amorphous InGaZnO4 (cooled at 3 K/ps), O atom (bonded to 1 Ga and 3 Zn; 3.10 Å from the defect) at an O vacancy holding one H (charge -1; as H on metal; the missing O was bonded to 2 Ga and 1 Zn; nearest metals Ga at 1.6 Å, Zn at 1.7 Å, Ga at 2.1 Å, Ga at 3.1 Å and Zn at 3.5 Å) by r2SCAN meta-GGA (remark: such values missed their lab check; a learned potential made the glass; it may ionize in a larger cell; metals trap two of the electrons, and in HSE06 such forms are almost never as stable as charge +1; the sign means little, as η is near 1) → nuclear quadrupole coupling constant C_Q of ¹⁷O 1.83 MHz, electric field gradient asymmetry parameter 0.90